Simulation summary

According to optB88-vdW//r2SCAN+rVV10, hydridodimethylaluminium adsorbed on clean Cu(111) (slab cell with a surface area of 0.88 nm²) (remark: not checked against measurements) has a molecular adsorption energy (negative if bound) of -1.37 eV. According to optB88-vdW//r2SCAN+rVV10, bis(cyclopentadienyl)cobalt adsorbed on a-SiO2 with a surface OH coverage of 4.1 per nm² (slab cell with a surface area of 1.45 nm²) (remark: not checked against measurements; one patch of a glass that a learned potential made; the slab has a lower form) has a molecular adsorption energy (negative if bound) of -1.08 eV. At the RPBE//r2SCAN+rVV10 level, RuO4 adsorbed on 0.25 ML O(hcp)/Ru(0001) in the (2×2) phase (slab cell with a surface area of 1.01 nm²) (remark: not checked against measurements; a lower, reacted state exists) shows a molecular adsorption energy (negative if bound) of -1.30 eV. At the optB88-vdW//r2SCAN+rVV10 level, tetrakis(dimethylamido)hafnium adsorbed on a full inhibitor layer of 3-hexyne (bound by hexyne → C6H9* + ½ H2; 3.3 per nm²) on clean Mo(110) (slab cell with a surface area of 1.54 nm²) (remark: not checked against measurements) shows a molecular adsorption energy (negative if bound) of -0.91 eV. At the r2SCAN+rVV10 level, tricarbonyl(trimethylenemethane)ruthenium adsorbed on a full inhibitor layer of thiophene (bound by thiophene → C4H3S* + ½ H2; 3.9 per nm²), less one molecule per cell, on clean TiN (100) facet (slab cell with a surface area of 1.78 nm²) (remark: not checked against measurements) shows a molecular adsorption energy (negative if bound) of -1.24 eV. At the r2SCAN+rVV10 level, MoCl5 adsorbed on a full inhibitor layer of acetic acid (bound by AcOH → C2H3O2* + ½ H2; 7.4 per nm²) on clean W(110) (slab cell with a surface area of 1.48 nm²) (remark: not checked against measurements; the adsorbed precursor is ionized, so this holds only at about one per cell) shows a molecular adsorption energy (negative if bound) of -1.84 eV. At the rev-vdW-DF2//r2SCAN+rVV10 level, HfCl4 adsorbed on a full inhibitor layer of butylphosphonic acid (bound by BuPO3H2 + OH* → PC4H10O3* + H2O; 3.3 per nm²) on amorphous HfO2 with 6.7 OH per nm² (1.19 nm² cell) (remark: not checked against measurements; it binds more strongly between the inhibitors; one patch of a glass that a learned potential made) shows a molecular adsorption energy (negative if bound) of -0.95 eV. At the HSE06-D3(BJ)//r2SCAN+rVV10 level, MoCl5 adsorbed on a full inhibitor layer of benzenethiol (bound by PhSH + NH2* → C6H5S* + NH3; 3.4 per nm²) on a-Si3N4 surface bearing 4.3 NH2 groups and 4.3 NH groups per nm² (slab cell with a surface area of 1.16 nm²) (remark: not checked against measurements; one patch of a glass that a learned potential made; the slab has a lower form) shows a molecular adsorption energy (negative if bound) of -0.63 eV. According to r2SCAN+rVV10, MoCl5 adsorbed on a full inhibitor layer of HCOOH (bound by HCOOH + OH* → CHO2* + H2O; 4.5 per nm²) on a-Al2O3 with a surface OH coverage of 7.2 per nm² (slab cell with a surface area of 1.11 nm²) (remark: not checked against measurements; one patch of a glass that a learned potential made; the slab has a lower form) has a molecular adsorption energy (negative if bound) of -1.36 eV.